DFT results

* KCuPaS4 [P21/m]: r2SCAN electric field gradient Vzz at K 1.10 ×10²¹ V/m², electric field gradient asymmetry η at the potassium nucleus 0.56, K quadrupolar coupling constant CQ (absolute value) 1.60 MHz, maximum potassium nuclear quadrupole resonance (NQR) frequency 0.842 MHz, electric field gradient Vzz at Cu -4.50 ×10²¹ V/m², electric field gradient asymmetry η at the copper nucleus 0.87
* YScMgAg [P4mm]: r2SCAN electric field gradient Vzz at Mg 0.33 ×10²¹ V/m², electric field gradient asymmetry η at the magnesium nucleus 0.00, Mg quadrupolar coupling constant CQ (absolute value) 1.60 MHz, maximum magnesium nuclear quadrupole resonance (NQR) frequency 0.479 MHz, electric field gradient Vzz at Ag -3.43 ×10²¹ V/m², electric field gradient asymmetry η at the silver nucleus 0.00